Simulation summary

According to r2SCAN meta-GGA, an O atom (bonded to 3 In and 1 Zn; 2.85 Å from the defect) at interstitial H (charge -1; as H on metal; nearest metals Zn at 1.6 Å, Zn at 1.8 Å, Ga at 2.8 Å, Ga at 3.0 Å and In at 3.1 Å) in InGaZnO$_{4}$ quenched into the amorphous state at 3 K ps⁻¹ (remark: such values missed their lab check; a learned potential made the glass; usually not the lowest form at this charge) has a quadrupole coupling C_Q of ¹⁷O of 1.76 MHz and a field-gradient asymmetry η of 0.43.